Relaxed structures from a DFT study of these cases:
- H2 adsorbed on methylated amorphous SiO2 (a model of SiOCH), with 2.8 Si-CH3 and 1.4 OH per nm², carrying the product of O-H* + MoCp2H2 → O-MoH2(C5H5)* + CpH
- the reaction MoH2(C5H5)* + H2 → MoH3* + CpH on methylated amorphous SiO2 (a model of SiOCH), with 2.8 Si-CH3 and 1.4 OH per nm², carrying the product of O-H* + MoCp2H2 → O-MoH2(C5H5)* + CpH
- the reaction MoH2(C5H5)* + H2 → MoH3(C5H5)* + H* (with that H on an atom that held the fragment) on methylated amorphous SiO2 (a model of SiOCH), with 2.8 Si-CH3 and 1.4 OH per nm², carrying the product of O-H* + MoCp2H2 → O-MoH2(C5H5)* + CpH

They can include metastable forms and reference structures, such as a clean host or a free molecule. Learned potentials proposed many of the starting structures, and made any amorphous part.

A slab (C9H26MoO56Si29), relaxed in r2SCAN+rVV10 with the first 34 atoms held:
121
Lattice="12.0481 0 0 -0.1842 12.0409 0 0 0 27.5" pbc="T T F"
H 6.495 8.504 6
H 1.397 2.37 6.221
H 5.891 4.253 6.189
H 11.44 11.547 6.236
O 0.269 11.59 6.618
O 0.771 2.226 6.933
O 8.161 3.645 7.092
H 10.634 4.226 7.212
Si 6.606 3.958 7.436
Si 6.571 8.685 7.449
Si 0.771 0.764 7.654
O 7.192 10.182 7.744
H 2.94 4.14 7.884
Si 9.444 3.98 8.027
O 5.941 2.668 8.148
O 7.549 7.546 8.092
O 5.076 8.57 8.086
O 2.237 0.405 8.21
O 6.488 5.182 8.481
O 9.145 0.083 8.704
O 11.695 0.874 8.784
O 9.067 5.368 8.81
O 3.884 10.753 8.875
O 9.703 2.679 8.951
Si 7.654 6.183 8.968
Si 7.948 10.878 9
Si 3.326 0.06 9.346
Si 10.2 1.178 9.301
Si 4.285 9.267 9.312
O 8.806 9.659 9.647
O 2.968 8.441 9.835
O 6.863 11.426 10.101
O 5.329 9.28 10.562
O 2.308 11.819 10.685
Si 3.012 4.301 9.33
O 3.012 5.896 9.462
O 4.473 1.163 9.66
Si 5.362 2.516 9.667
O 4.379 3.746 9.989
O 1.797 3.609 10.152
O 7.31 6.463 10.516
Si 2.851 7.022 10.578
O 6.531 2.63 10.806
O 10.32 1.088 10.904
Si 9.205 9.487 11.215
O 1.408 6.789 11.287
O 11.729 3.256 11.542
O 10.678 10.04 11.503
O 4.139 7.027 11.578
Si 1.301 3.313 11.668
O 9.024 7.972 11.718
Si 7.091 11.47 11.713
Si 10.459 2.34 11.921
O 9.033 3.164 11.854
Si 7.683 7.091 11.949
Si 4.976 8.394 11.916
Si 7.574 2.42 12.03
Si 2.009 0.293 12.137
O 7.925 0.853 12.066
O 8.173 10.354 12.097
O 1.983 1.929 12.202
O 0.315 11.842 12.339
O 6.416 7.96 12.516
O 1.68 4.573 12.65
Si 1.15 6.121 12.75
O 5.859 11.265 12.738
Si 11.43 10.625 12.809
O 3.994 9.232 12.88
O 8.013 5.959 13.029
O 2.758 11.594 13.235
O 0.264 9.372 13.321
O 10.726 1.841 13.419
O 11.687 6.127 13.35
O 7.065 2.774 13.53
O 1.917 7.17 13.741
H 9.228 3.878 13.773
O 10.393 11.268 13.899
Si 3.356 10.267 13.956
Si 1.129 8.479 14.361
Si 5.959 11.253 14.401
Si 10.295 0.725 14.506
Si 8.494 5.771 14.575
O 9.155 4.276 14.65
H 7.056 9.13 14.722
H 8.274 10.398 14.713
O 8.744 1.018 14.842
O 6.195 0.742 14.907
H 1.509 1.168 14.938
Si 7.353 1.878 14.9
Si 11.293 6.477 14.93
O 2.286 9.471 14.886
O 9.704 6.805 14.96
O 4.528 10.717 14.952
C 7.272 10.149 15.05
H 6.214 5.477 15.41
O 0.059 7.838 15.394
H 3.81 1.326 15.543
H 11.516 4.135 15.66
C 7.083 6.062 15.713
H 6.805 7.117 15.678
O 11.155 0.942 15.857
C 11.828 5.107 16.042
H 0.869 5.127 16.127
H 7.25 10.17 16.143
H 0.968 11.419 16.301
C 3.21 1.366 16.437
Mo 0.881 1.014 16.473
C 7.178 2.78 16.488
H 6.258 3.364 16.516
H 2.479 3.473 16.451
H 8.022 3.427 16.706
H 7.326 5.818 16.748
C 2.48 2.497 16.907
H 11.415 5.236 17.045
H 3.165 11.328 17.169
C 2.972 0.288 17.304
H 7.105 2.021 17.271
C 1.793 2.108 18.112
C 2.086 0.716 18.331
H 1.199 2.748 18.747
H 1.718 0.103 19.139

A slab (C9H28MoO56Si29), relaxed in r2SCAN+rVV10 with the first 34 atoms held:
123
Lattice="12.0481 0 0 -0.1842 12.0409 0 0 0 27.5" pbc="T T F"
H 6.495 8.504 6
H 1.397 2.37 6.221
H 5.891 4.253 6.189
H 11.44 11.547 6.236
O 0.269 11.59 6.618
O 0.771 2.226 6.933
O 8.161 3.645 7.092
H 10.634 4.226 7.212
Si 6.606 3.958 7.436
Si 6.571 8.685 7.449
Si 0.771 0.764 7.654
O 7.192 10.182 7.744
H 2.94 4.14 7.884
Si 9.444 3.98 8.027
O 5.941 2.668 8.148
O 7.549 7.546 8.092
O 5.076 8.57 8.086
O 2.237 0.405 8.21
O 6.488 5.182 8.481
O 9.145 0.083 8.704
O 11.695 0.874 8.784
O 9.067 5.368 8.81
O 3.884 10.753 8.875
O 9.703 2.679 8.951
Si 7.654 6.183 8.968
Si 7.948 10.878 9
Si 3.326 0.06 9.346
Si 10.2 1.178 9.301
Si 4.285 9.267 9.312
O 8.806 9.659 9.647
O 2.968 8.441 9.835
O 6.863 11.426 10.101
O 5.329 9.28 10.562
O 2.308 11.819 10.685
Si 3.012 4.296 9.33
O 3.007 5.892 9.467
O 4.474 1.164 9.663
Si 5.366 2.517 9.669
O 4.381 3.746 9.989
O 1.8 3.594 10.149
O 7.31 6.464 10.518
Si 2.848 7.023 10.578
O 6.541 2.642 10.8
O 10.325 1.088 10.906
Si 9.207 9.483 11.21
O 1.405 6.792 11.287
O 11.73 3.255 11.547
O 10.692 10.019 11.464
O 4.136 7.03 11.58
Si 1.301 3.31 11.667
O 9.021 7.972 11.721
Si 7.095 11.469 11.714
Si 10.472 2.326 11.941
O 9.045 3.153 11.886
Si 4.969 8.399 11.916
O 7.923 0.855 12.049
Si 7.575 2.42 12.033
Si 7.677 7.096 11.953
Si 2.009 0.292 12.134
O 8.186 10.359 12.095
O 1.972 1.926 12.215
O 0.32 11.828 12.332
O 6.409 7.967 12.518
O 1.69 4.572 12.64
Si 1.158 6.116 12.748
O 5.87 11.26 12.747
Si 11.429 10.606 12.774
O 3.973 9.244 12.864
O 8.009 5.975 13.042
O 0.261 9.355 13.301
O 2.738 11.61 13.263
O 10.779 1.817 13.431
O 11.699 6.123 13.359
O 7.049 2.771 13.527
H 9.211 3.892 13.731
O 1.931 7.166 13.736
O 10.381 11.242 13.85
Si 3.357 10.274 13.956
Si 1.135 8.471 14.341
Si 5.959 11.256 14.412
Si 10.299 0.697 14.501
O 9.18 4.282 14.615
Si 8.51 5.772 14.58
H 7.063 9.13 14.739
H 8.278 10.403 14.733
O 8.733 0.995 14.761
O 6.191 0.741 14.923
Si 7.357 1.867 14.89
Si 11.312 6.461 14.942
O 2.269 9.485 14.88
O 9.722 6.805 14.977
O 4.534 10.699 14.95
C 7.275 10.149 15.066
H 6.243 5.458 15.443
O 0.072 7.841 15.392
C 7.111 6.048 15.736
H 6.824 7.102 15.708
H 11.437 4.147 15.775
O 11.102 0.807 15.875
H 11.782 10.605 15.903
H 0.893 5.04 16.06
C 11.851 5.112 16.066
H 7.24 10.171 16.159
H 0.439 10.875 16.206
C 7.26 2.76 16.488
H 6.349 3.354 16.563
H 8.124 3.392 16.673
H 7.371 5.802 16.766
H 11.543 5.321 17.093
H 10.24 8.967 17.072
H 7.219 1.994 17.267
Mo 11.2 11.704 17.408
C 10.578 9.631 17.852
H 0.791 0.235 17.996
H 0.731 9.22 17.965
H 10.613 0.947 18.208
C -0.128 9.746 18.348
H 8.719 10.709 18.503
C 9.775 10.527 18.628
C -0.129 10.663 19.429
C 10.613 11.149 19.602
H 0.739 10.975 19.984
H 10.302 11.887 20.321

A slab (C9H28MoO56Si29), relaxed in r2SCAN+rVV10 with the first 34 atoms held:
123
Lattice="12.0481 0 0 -0.1842 12.0409 0 0 0 27.5" pbc="T T F"
H 6.495 8.504 6
H 1.397 2.37 6.221
H 5.891 4.253 6.189
H 11.44 11.547 6.236
O 0.269 11.59 6.618
O 0.771 2.226 6.933
O 8.161 3.645 7.092
H 10.634 4.226 7.212
Si 6.606 3.958 7.436
Si 6.571 8.685 7.449
Si 0.771 0.764 7.654
O 7.192 10.182 7.744
H 2.94 4.14 7.884
Si 9.444 3.98 8.027
O 5.941 2.668 8.148
O 7.549 7.546 8.092
O 5.076 8.57 8.086
O 2.237 0.405 8.21
O 6.488 5.182 8.481
O 9.145 0.083 8.704
O 11.695 0.874 8.784
O 9.067 5.368 8.81
O 3.884 10.753 8.875
O 9.703 2.679 8.951
Si 7.654 6.183 8.968
Si 7.948 10.878 9
Si 3.326 0.06 9.346
Si 10.2 1.178 9.301
Si 4.285 9.267 9.312
O 8.806 9.659 9.647
O 2.968 8.441 9.835
O 6.863 11.426 10.101
O 5.329 9.28 10.562
O 2.308 11.819 10.685
Si 3.015 4.303 9.331
O 3.013 5.898 9.463
O 4.473 1.164 9.661
Si 5.365 2.516 9.669
O 4.382 3.747 9.989
O 1.801 3.618 10.161
O 7.301 6.466 10.512
Si 2.85 7.023 10.58
O 6.532 2.631 10.812
O 10.32 1.087 10.904
Si 9.198 9.484 11.217
O 1.411 6.784 11.297
O 11.731 3.252 11.541
O 10.668 10.037 11.506
O 4.137 7.028 11.581
Si 1.3 3.314 11.673
O 9.018 7.967 11.718
Si 7.089 11.471 11.713
Si 10.463 2.333 11.928
O 9.039 3.161 11.861
Si 7.674 7.089 11.946
Si 4.973 8.396 11.917
Si 7.579 2.418 12.035
Si 2 0.294 12.131
O 7.927 0.851 12.062
O 8.165 10.349 12.099
O 1.991 1.933 12.206
O 0.305 11.845 12.302
O 6.412 7.961 12.517
O 1.673 4.57 12.668
O 5.856 11.271 12.739
Si 1.147 6.122 12.761
Si 11.434 10.629 12.801
O 3.99 9.233 12.882
O 7.993 5.947 13.018
O 2.748 11.592 13.231
O 0.288 9.38 13.29
O 10.744 1.839 13.423
O 11.683 6.129 13.36
O 7.074 2.766 13.54
H 9.242 3.886 13.776
O 1.913 7.17 13.755
O 10.424 11.268 13.914
Si 3.352 10.269 13.955
Si 1.126 8.491 14.353
Si 5.962 11.25 14.402
Si 10.333 0.728 14.531
O 9.175 4.298 14.648
Si 8.482 5.778 14.562
H 1.156 1.034 14.739
H 3.502 1.446 14.744
H 7.065 9.12 14.695
H 8.273 10.398 14.724
O 8.766 1.007 14.829
O 6.214 0.732 14.922
Si 7.378 1.864 14.906
Si 11.262 6.512 14.925
O 9.673 6.843 14.926
O 2.278 9.483 14.89
O 4.524 10.727 14.948
C 7.269 10.133 15.044
H 2.171 3.683 15.348
H 6.219 5.431 15.419
O 0.034 7.873 15.376
C 3.126 1.709 15.717
H 11.536 4.184 15.69
C 7.071 6.048 15.706
H 6.76 7.094 15.653
O 11.152 0.953 15.894
C 2.416 2.898 16.046
C 11.756 5.173 16.094
H 7.234 10.135 16.136
H 0.775 5.257 16.306
Mo 0.936 1.27 16.398
C 7.215 2.767 16.494
H 6.278 3.324 16.54
H 1.178 11.708 16.564
H 8.045 3.438 16.692
H 7.328 5.83 16.743
C 3.236 0.923 16.88
H 3.509 11.99 16.93
H 11.222 5.278 17.042
H 7.183 2.008 17.28
C 2.095 2.853 17.442
C 2.598 1.607 17.944
H 1.614 3.628 18.016
H 0.215 0.815 18.143
H 11.975 1.574 18.062
H 2.514 1.249 18.957

A slab (C9H28MoO56Si29), relaxed in r2SCAN+rVV10 with the first 34 atoms held:
123
Lattice="12.0481 0 0 -0.1842 12.0409 0 0 0 27.5" pbc="T T F"
H 6.495 8.504 6
H 1.397 2.37 6.221
H 5.891 4.253 6.189
H 11.44 11.547 6.236
O 0.269 11.59 6.618
O 0.771 2.226 6.933
O 8.161 3.645 7.092
H 10.634 4.226 7.212
Si 6.606 3.958 7.436
Si 6.571 8.685 7.449
Si 0.771 0.764 7.654
O 7.192 10.182 7.744
H 2.94 4.14 7.884
Si 9.444 3.98 8.027
O 5.941 2.668 8.148
O 7.549 7.546 8.092
O 5.076 8.57 8.086
O 2.237 0.405 8.21
O 6.488 5.182 8.481
O 9.145 0.083 8.704
O 11.695 0.874 8.784
O 9.067 5.368 8.81
O 3.884 10.753 8.875
O 9.703 2.679 8.951
Si 7.654 6.183 8.968
Si 7.948 10.878 9
Si 3.326 0.06 9.346
Si 10.2 1.178 9.301
Si 4.285 9.267 9.312
O 8.806 9.659 9.647
O 2.968 8.441 9.835
O 6.863 11.426 10.101
O 5.329 9.28 10.562
O 2.308 11.819 10.685
Si 3.014 4.303 9.331
O 3.013 5.898 9.463
O 4.474 1.164 9.661
Si 5.365 2.516 9.67
O 4.381 3.746 9.99
O 1.8 3.619 10.16
O 7.301 6.466 10.512
Si 2.85 7.023 10.58
O 6.532 2.632 10.813
O 10.32 1.087 10.904
Si 9.199 9.484 11.217
O 1.412 6.785 11.297
O 11.73 3.252 11.543
O 10.669 10.036 11.505
O 4.138 7.028 11.581
Si 1.3 3.314 11.673
O 9.018 7.967 11.718
Si 7.09 11.47 11.713
Si 10.463 2.332 11.929
O 9.039 3.16 11.863
Si 7.675 7.089 11.947
Si 4.973 8.396 11.917
Si 7.579 2.418 12.036
Si 2.001 0.295 12.131
O 7.927 0.85 12.062
O 8.166 10.349 12.099
O 1.992 1.933 12.204
O 0.306 11.845 12.302
O 6.412 7.961 12.518
O 1.673 4.571 12.668
O 5.857 11.27 12.739
Si 1.147 6.123 12.761
Si 11.436 10.628 12.799
O 3.989 9.233 12.881
O 7.994 5.947 13.019
O 2.748 11.594 13.231
O 0.292 9.379 13.285
O 10.744 1.835 13.423
O 11.683 6.131 13.359
O 7.075 2.764 13.541
H 9.244 3.884 13.776
O 1.913 7.169 13.756
O 10.426 11.264 13.913
Si 3.352 10.269 13.954
Si 1.127 8.491 14.352
Si 5.963 11.248 14.402
Si 10.334 0.723 14.531
O 9.177 4.297 14.647
Si 8.483 5.776 14.563
H 1.154 1.047 14.738
H 3.502 1.438 14.742
H 7.064 9.117 14.697
H 8.273 10.393 14.725
O 8.767 1.002 14.828
O 6.215 0.73 14.923
Si 7.38 1.86 14.906
Si 11.263 6.513 14.924
O 9.674 6.841 14.928
O 2.277 9.485 14.89
O 4.524 10.725 14.948
C 7.269 10.13 15.045
H 2.187 3.683 15.346
H 6.22 5.426 15.419
O 0.032 7.876 15.374
C 3.13 1.702 15.715
H 11.547 4.186 15.689
C 7.072 6.044 15.706
H 6.761 7.09 15.654
O 11.154 0.948 15.893
C 2.428 2.897 16.045
C 11.765 5.176 16.092
H 7.234 10.133 16.137
H 0.785 5.263 16.298
Mo 0.937 1.277 16.396
C 7.22 2.763 16.495
H 6.284 3.321 16.544
H 1.173 11.713 16.57
H 8.052 3.433 16.693
H 7.329 5.825 16.743
C 3.233 0.915 16.877
H 3.5 11.979 16.928
H 11.236 5.28 17.042
H 7.188 2.004 17.281
C 2.109 2.855 17.44
C 2.6 1.605 17.942
H 11.976 1.617 18.047
H 1.634 3.635 18.012
H 0.199 0.855 18.147
H 2.511 1.247 18.955

A slab (C9H28MoO56Si29), relaxed in r2SCAN+rVV10 with the first 34 atoms held:
123
Lattice="12.0481 0 0 -0.1842 12.0409 0 0 0 27.5" pbc="T T F"
H 6.495 8.504 6
H 1.397 2.37 6.221
H 5.891 4.253 6.189
H 11.44 11.547 6.236
O 0.269 11.59 6.618
O 0.771 2.226 6.933
O 8.161 3.645 7.092
H 10.634 4.226 7.212
Si 6.606 3.958 7.436
Si 6.571 8.685 7.449
Si 0.771 0.764 7.654
O 7.192 10.182 7.744
H 2.94 4.14 7.884
Si 9.444 3.98 8.027
O 5.941 2.668 8.148
O 7.549 7.546 8.092
O 5.076 8.57 8.086
O 2.237 0.405 8.21
O 6.488 5.182 8.481
O 9.145 0.083 8.704
O 11.695 0.874 8.784
O 9.067 5.368 8.81
O 3.884 10.753 8.875
O 9.703 2.679 8.951
Si 7.654 6.183 8.968
Si 7.948 10.878 9
Si 3.326 0.06 9.346
Si 10.2 1.178 9.301
Si 4.285 9.267 9.312
O 8.806 9.659 9.647
O 2.968 8.441 9.835
O 6.863 11.426 10.101
O 5.329 9.28 10.562
O 2.308 11.819 10.685
Si 3.02 4.301 9.332
O 3.005 5.895 9.476
O 4.47 1.167 9.662
Si 5.369 2.515 9.672
O 4.392 3.752 9.988
O 1.816 3.596 10.16
O 7.3 6.465 10.512
Si 2.845 7.026 10.588
O 6.527 2.617 10.825
O 10.325 1.087 10.901
Si 9.201 9.479 11.215
O 1.406 6.79 11.305
O 11.728 3.266 11.521
O 10.676 10.029 11.495
O 4.132 7.036 11.588
Si 1.298 3.316 11.67
O 9.019 7.963 11.716
Si 7.096 11.47 11.715
O 9.035 3.167 11.841
Si 10.461 2.347 11.907
Si 7.673 7.088 11.948
Si 4.972 8.402 11.92
Si 7.585 2.412 12.043
Si 2 0.292 12.129
O 7.944 0.845 12.07
O 8.171 10.346 12.096
O 1.966 1.93 12.229
O 0.306 11.846 12.326
O 6.412 7.964 12.516
O 1.673 4.571 12.662
O 5.864 11.275 12.741
Si 1.147 6.123 12.771
Si 11.433 10.617 12.795
O 3.992 9.25 12.88
O 7.989 5.948 13.021
O 2.737 11.605 13.244
O 0.293 9.377 13.288
O 10.746 1.846 13.398
O 11.689 6.12 13.381
O 7.111 2.755 13.557
H 9.249 3.901 13.783
O 1.917 7.169 13.761
O 10.406 11.261 13.891
Si 3.356 10.281 13.961
Si 1.132 8.491 14.358
Si 5.977 11.243 14.406
Si 10.362 0.727 14.504
Si 8.482 5.789 14.568
O 9.182 4.312 14.654
H 7.077 9.103 14.671
H 8.281 10.383 14.734
H 3.419 1.414 14.786
O 6.27 0.718 14.934
O 8.828 1.033 14.9
Si 7.414 1.866 14.934
Si 11.258 6.522 14.942
O 9.67 6.861 14.918
O 2.285 9.484 14.888
O 4.529 10.744 14.948
C 7.273 10.111 15.038
H 2.031 3.662 15.372
H 6.224 5.43 15.434
O 0.034 7.885 15.378
C 7.073 6.055 15.713
H 6.754 7.098 15.66
O 11.354 0.945 15.752
C 3.067 1.711 15.759
H 11.504 4.21 15.773
C 2.33 2.902 16.077
C 11.732 5.21 16.143
H 7.227 10.096 16.13
H 0.75 5.286 16.361
H 1.422 11.719 16.353
Mo 1.018 1.232 16.493
C 7.219 2.776 16.512
H 6.27 3.313 16.544
H 8.034 3.463 16.717
H 7.335 5.842 16.75
C 3.331 1.024 16.98
H 3.845 0.081 17.058
H 11.196 5.353 17.085
H 7.192 2.022 17.303
C 2.104 2.897 17.5
H 3.317 9.524 17.451
C 2.752 1.745 18.032
H 0.711 0.794 18.072
H 1.575 3.641 18.074
H 3.44 9.407 18.174
H 2.74 1.446 19.068

A slab (C9H26MoO56Si29), relaxed in r2SCAN+rVV10 with the first 34 atoms held:
121
Lattice="12.0481 0 0 -0.1842 12.0409 0 0 0 27.5" pbc="T T F"
H 6.495 8.504 6
H 1.397 2.37 6.221
H 5.891 4.253 6.189
H 11.44 11.547 6.236
O 0.269 11.59 6.618
O 0.771 2.226 6.933
O 8.161 3.645 7.092
H 10.634 4.226 7.212
Si 6.606 3.958 7.436
Si 6.571 8.685 7.449
Si 0.771 0.764 7.654
O 7.192 10.182 7.744
H 2.94 4.14 7.884
Si 9.444 3.98 8.027
O 5.941 2.668 8.148
O 7.549 7.546 8.092
O 5.076 8.57 8.086
O 2.237 0.405 8.21
O 6.488 5.182 8.481
O 9.145 0.083 8.704
O 11.695 0.874 8.784
O 9.067 5.368 8.81
O 3.884 10.753 8.875
O 9.703 2.679 8.951
Si 7.654 6.183 8.968
Si 7.948 10.878 9
Si 3.326 0.06 9.346
Si 10.2 1.178 9.301
Si 4.285 9.267 9.312
O 8.806 9.659 9.647
O 2.968 8.441 9.835
O 6.863 11.426 10.101
O 5.329 9.28 10.562
O 2.308 11.819 10.685
Si 3.013 4.303 9.33
O 3.015 5.898 9.463
O 4.474 1.164 9.66
Si 5.364 2.516 9.669
O 4.38 3.746 9.989
O 1.798 3.617 10.157
O 7.306 6.465 10.514
Si 2.852 7.023 10.58
O 6.53 2.629 10.811
O 10.321 1.088 10.904
Si 9.204 9.486 11.216
O 1.412 6.786 11.294
O 11.731 3.255 11.544
O 10.675 10.041 11.5
O 4.14 7.029 11.58
Si 1.302 3.315 11.671
O 9.023 7.97 11.718
Si 7.091 11.47 11.713
Si 10.46 2.339 11.921
O 9.035 3.164 11.852
Si 7.68 7.09 11.947
Si 4.975 8.397 11.918
Si 7.577 2.419 12.033
Si 2.01 0.295 12.135
O 7.927 0.851 12.068
O 8.173 10.353 12.097
O 1.99 1.932 12.199
O 0.314 11.845 12.328
O 6.416 7.962 12.516
O 1.678 4.572 12.661
O 5.86 11.264 12.739
Si 1.151 6.122 12.758
Si 11.434 10.627 12.802
O 3.995 9.232 12.886
O 8.002 5.952 13.022
O 2.763 11.594 13.228
O 0.275 9.374 13.303
O 10.727 1.841 13.419
O 11.687 6.128 13.359
O 7.077 2.77 13.538
H 9.241 3.885 13.782
O 1.916 7.171 13.751
O 10.406 11.267 13.903
Si 3.356 10.27 13.959
Si 1.128 8.487 14.358
Si 5.963 11.247 14.402
Si 10.311 0.724 14.513
Si 8.488 5.779 14.568
O 9.17 4.294 14.654
H 7.061 9.12 14.712
H 8.276 10.39 14.714
H 1.427 1.08 14.757
O 6.212 0.734 14.912
O 8.761 1.015 14.853
Si 7.367 1.872 14.908
Si 11.274 6.5 14.929
O 9.685 6.834 14.936
O 2.279 9.482 14.887
C 7.273 10.137 15.047
O 4.529 10.723 14.953
H 3.743 1.457 15.098
H 6.219 5.449 15.418
O 0.045 7.859 15.385
H 11.595 4.163 15.637
H 2.337 3.667 15.652
C 7.076 6.056 15.709
H 6.776 7.105 15.663
O 11.181 0.941 15.858
C 3.219 1.653 16.018
C 11.773 5.145 16.077
H 7.249 10.152 16.14
Mo 0.936 1.197 16.338
C 2.447 2.817 16.308
H 0.783 5.249 16.322
C 7.189 2.776 16.493
H 6.255 3.336 16.528
H 1.138 11.619 16.464
H 8.02 3.443 16.701
H 7.329 5.829 16.745
H 11.21 5.205 17.012
C 3.138 0.776 17.111
H 3.393 11.834 17.151
H 7.143 2.018 17.279
C 1.894 2.658 17.628
C 2.308 1.364 18.104
H 1.308 3.383 18.171
H 2.052 0.919 19.052

A slab (C9H26MoO56Si29), relaxed in r2SCAN+rVV10 with the first 34 atoms held:
121
Lattice="12.0481 0 0 -0.1842 12.0409 0 0 0 27.5" pbc="T T F"
H 6.495 8.504 6
H 1.397 2.37 6.221
H 5.891 4.253 6.189
H 11.44 11.547 6.236
O 0.269 11.59 6.618
O 0.771 2.226 6.933
O 8.161 3.645 7.092
H 10.634 4.226 7.212
Si 6.606 3.958 7.436
Si 6.571 8.685 7.449
Si 0.771 0.764 7.654
O 7.192 10.182 7.744
H 2.94 4.14 7.884
Si 9.444 3.98 8.027
O 5.941 2.668 8.148
O 7.549 7.546 8.092
O 5.076 8.57 8.086
O 2.237 0.405 8.21
O 6.488 5.182 8.481
O 9.145 0.083 8.704
O 11.695 0.874 8.784
O 9.067 5.368 8.81
O 3.884 10.753 8.875
O 9.703 2.679 8.951
Si 7.654 6.183 8.968
Si 7.948 10.878 9
Si 3.326 0.06 9.346
Si 10.2 1.178 9.301
Si 4.285 9.267 9.312
O 8.806 9.659 9.647
O 2.968 8.441 9.835
O 6.863 11.426 10.101
O 5.329 9.28 10.562
O 2.308 11.819 10.685
Si 3.02 4.301 9.332
O 3.004 5.895 9.475
O 4.469 1.167 9.662
Si 5.368 2.515 9.672
O 4.392 3.752 9.988
O 1.816 3.595 10.161
O 7.301 6.465 10.512
Si 2.845 7.026 10.587
O 6.528 2.617 10.823
O 10.325 1.088 10.901
Si 9.201 9.48 11.215
O 1.406 6.789 11.305
O 11.729 3.265 11.522
O 10.675 10.03 11.496
O 4.133 7.035 11.587
Si 1.298 3.315 11.671
O 9.019 7.964 11.716
Si 7.095 11.47 11.714
O 9.035 3.167 11.841
Si 10.461 2.348 11.907
Si 7.673 7.088 11.947
Si 4.972 8.402 11.92
Si 7.584 2.413 12.042
Si 2.001 0.291 12.131
O 7.943 0.846 12.07
O 8.171 10.347 12.097
O 1.967 1.929 12.23
O 0.307 11.845 12.329
O 6.412 7.963 12.516
O 1.673 4.571 12.661
O 5.862 11.275 12.74
Si 1.147 6.123 12.77
Si 11.432 10.618 12.797
O 3.992 9.248 12.879
O 7.991 5.947 13.021
O 2.739 11.603 13.245
O 0.289 9.376 13.291
O 10.745 1.847 13.399
O 11.688 6.12 13.379
O 7.107 2.757 13.554
H 9.248 3.899 13.784
O 1.916 7.169 13.76
O 10.405 11.263 13.892
Si 3.356 10.278 13.963
Si 1.131 8.49 14.359
Si 5.976 11.244 14.404
Si 10.355 0.729 14.503
Si 8.482 5.789 14.567
O 9.18 4.31 14.655
H 7.083 9.108 14.667
H 8.283 10.391 14.735
H 3.41 1.383 14.827
O 6.263 0.72 14.93
O 8.82 1.034 14.894
Si 7.407 1.868 14.931
Si 11.26 6.519 14.941
O 9.672 6.858 14.919
O 2.285 9.482 14.888
O 4.531 10.74 14.948
C 7.276 10.115 15.037
H 2.054 3.647 15.428
H 6.224 5.431 15.434
O 0.035 7.881 15.38
C 7.073 6.058 15.712
H 6.754 7.1 15.652
O 11.339 0.951 15.758
C 3.055 1.674 15.801
H 11.518 4.204 15.756
C 2.336 2.875 16.128
C 11.734 5.202 16.138
H 7.228 10.097 16.129
H 1.372 11.697 16.342
H 0.75 5.287 16.367
Mo 0.996 1.217 16.512
C 7.21 2.777 16.509
H 6.26 3.311 16.54
H 8.023 3.468 16.713
H 7.335 5.85 16.75
C 3.298 0.97 17.016
H 3.793 0.015 17.086
H 11.187 5.331 17.075
H 7.186 2.024 17.3
C 2.101 2.858 17.548
H 0.668 0.755 18.081
C 2.723 1.689 18.073
H 1.579 3.604 18.125
H 2.695 1.379 19.104

A slab (C4H22MoO56Si29), relaxed in r2SCAN+rVV10 with the first 34 atoms held:
112
Lattice="12.0481 0 0 -0.1842 12.0409 0 0 0 27.5" pbc="T T F"
H 6.495 8.504 6
H 1.397 2.37 6.221
H 5.891 4.253 6.189
H 11.44 11.547 6.236
O 0.269 11.59 6.618
O 0.771 2.226 6.933
O 8.161 3.645 7.092
H 10.634 4.226 7.212
Si 6.606 3.958 7.436
Si 6.571 8.685 7.449
Si 0.771 0.764 7.654
O 7.192 10.182 7.744
H 2.94 4.14 7.884
Si 9.444 3.98 8.027
O 5.941 2.668 8.148
O 7.549 7.546 8.092
O 5.076 8.57 8.086
O 2.237 0.405 8.21
O 6.488 5.182 8.481
O 9.145 0.083 8.704
O 11.695 0.874 8.784
O 9.067 5.368 8.81
O 3.884 10.753 8.875
O 9.703 2.679 8.951
Si 7.654 6.183 8.968
Si 7.948 10.878 9
Si 3.326 0.06 9.346
Si 10.2 1.178 9.301
Si 4.285 9.267 9.312
O 8.806 9.659 9.647
O 2.968 8.441 9.835
O 6.863 11.426 10.101
O 5.329 9.28 10.562
O 2.308 11.819 10.685
Si 3.019 4.298 9.326
O 3.021 5.893 9.454
O 4.47 1.164 9.659
Si 5.363 2.513 9.666
O 4.385 3.747 9.99
O 1.806 3.593 10.14
O 7.316 6.456 10.521
Si 2.852 7.019 10.569
O 6.53 2.618 10.803
O 10.322 1.092 10.902
Si 9.194 9.491 11.221
O 1.4 6.777 11.257
O 11.719 3.278 11.508
O 10.655 10.056 11.541
O 4.133 7.027 11.576
Si 1.292 3.309 11.65
O 9.022 7.973 11.716
Si 7.08 11.47 11.716
O 9.021 3.168 11.844
Si 10.454 2.36 11.897
Si 4.968 8.396 11.917
Si 7.566 2.41 12.031
Si 7.682 7.092 11.955
Si 2.004 0.282 12.138
O 7.931 0.847 12.067
O 8.156 10.348 12.102
O 1.943 1.919 12.207
O 0.321 11.807 12.361
O 6.408 7.956 12.514
O 1.682 4.567 12.63
Si 1.153 6.116 12.722
O 5.847 11.271 12.737
O 3.975 9.239 12.867
Si 11.415 10.618 12.853
O 8.031 5.983 13.051
O 11.693 6.107 13.332
O 2.741 11.604 13.259
O 10.747 1.862 13.389
O 0.191 9.338 13.39
O 7.057 2.771 13.526
H 9.158 3.878 13.681
O 1.924 7.174 13.698
Si 3.352 10.266 13.961
O 10.426 11.307 13.967
Si 1.128 8.447 14.373
Si 5.955 11.25 14.406
Si 10.31 0.781 14.506
O 9.174 4.243 14.576
Si 8.514 5.744 14.59
H 7.088 9.133 14.684
H 8.279 10.428 14.738
O 8.764 1.061 14.849
O 6.212 0.735 14.91
Si 7.344 1.889 14.911
Si 11.337 6.395 14.93
O 2.261 9.476 14.876
O 4.529 10.702 14.949
O 9.756 6.725 15.023
C 7.275 10.146 15.044
H 0.766 4.52 15.411
H 6.237 5.468 15.442
O 0.119 7.731 15.424
C 7.117 6.039 15.738
H 6.855 7.099 15.707
O 11.241 1.112 15.803
C 11.952 4.94 15.931
H 10.989 4.286 16.015
H 7.227 10.138 16.136
C 7.163 2.793 16.491
H 6.226 3.349 16.529
H 7.995 3.455 16.711
Mo 11.46 2.642 16.828
H 7.367 5.791 16.77
H 0.234 5.268 16.919
H 7.121 2.033 17.275
H 0.985 2.872 17.356
H 10.141 3.412 17.537
H 11.354 2.268 18.445
